Calculated properties

interstitial O at the Σ5 (310)[001] symmetric tilt grain boundary in fluorite NiSi2, one solute atom per 0.92 nm² / r²SCAN (remark: not checked against measurements) / segregation energy for the energetically preferred site, interstitial solute in bulk NiSi<sub>2</sub> as reference (negative = stable segregation) -1.72 eV